First-principles data

luzonite Ga3AlAs4 (P-43m), Cu on Al's site, an ordered alloy by DD-RSH-CAM (remark: this method missed its lab check) => upper limit of the stable charge-state range 0.00 e, minimum stable charge state -2 e
CH3N(CH3)CH2CH2NCH2 adsorbate on NiAl(100), Al-terminated by optB88-vdW//rev-vdW-DF2 (remark: the same calculation in rev-vdW-DF2 missed its lab check on binding energies) => G_ads (harmonic), 10 Pa, 200 °C -1.88 eV, G_ads (harmonic), 10 Pa, 300 °C -1.55 eV, G_ads (harmonic), 10 Pa, 400 °C -1.23 eV
wurtzite AlN, O_{N}-Hf_{Al} complex, charge -1, spin 1/2, about Cs symmetry, nucleus: N with 4 Al at 1.88 to 1.92 Å, 3.53 Å from the atom with the most spin, mean of 2 alike by DD-PBE0 on HSE06 geometries => ¹⁴N isotropic hyperfine coupling constant 14.4 MHz, nitrogen-14 anisotropic hyperfine parameter (A∥ − a)/2 1.05 MHz, ¹⁴N NQCC 0.21 MHz, net unpaired spin inside the atomic Voronoi polyhedron 0.036 electrons
one Cl atom on free-standing monolayer 1H-WS2 with two S vacancies, one in each face and as close as they can be, where it lands by r2SCAN+rVV10 => harmonic frequency of the adsorbate's highest mode (frozen substrate) 285 cm-1, 2nd highest guest harmonic frequency in the rigid-sheet approximation 279 cm-1, ω_harm of the guest (3rd highest mode, frozen sheet) 275 cm-1
a regular As-As bond with added F near the interface of Al2O3 on As-terminated GaAs(001), 1.0 Å into the GaAs from interface 1, the upper As-terminated (001) face of GaAs against Al2O3 by DFT (r2SCAN) (remark: one site in one model; the passivant doesn't stay bonded at the defect; the defect moves or rebonds away from this site; not checked against measurements) => energy gain on capture of a free F atom (positive if bound) without change of the charge state 0 4.62 eV
adsorbed CH2CCHCCH on IrAl(110) (mixed Al/Ir termination, Al precoverage 11.7 nm⁻²), 1.02 nm² cell by rev-vdW-DF2 (remark: this method missed its lab check on clean surfaces; the surface itself rearranges; an adsorbed state may be short-lived) => surface binding energy of the adsorbate, Eb (negative if bound) -3.85 eV, adsorption energy relative to that on the clean surface (positive = destabilized) -0.21 eV
hydroxylated monoclinic ZrO2(-111), with 4.5 bridging OH per nm², S atom (bonded to H and C, and to Zr of the surface) of intact adsorbed PhSH, coverage 0.75 per nm² by r2SCAN ΔSCF on r2SCAN+rVV10 geometries (remark: its lab check passed, but had no case like this; at best metastable, as a reacted form is lower) => S 2p3/2 core-level binding energy (CLBE, from the surface's pre-adsorption vacuum level, aligned to one measured peak) 168.83 eV
aqueous [Ce(C7H3NO4)(H2O)6]⁺ ion, capped square antiprismatic, doublet, ligand bound by 2 carboxyl O and 1 ring N; ligand, in any protonation state: dipicolinate by ωB97M-V/SMD//B3LYP-D4 with no outer waters => HOMO energy level (E_HOMO) -8.707 eV, LUMO energy level (E_LUMO, potentially a diffuse state) 0.264 eV, ΔG_solv (implicit solvent) -530.6 kJ/mol, dipole moment about the center of mass 22.03 D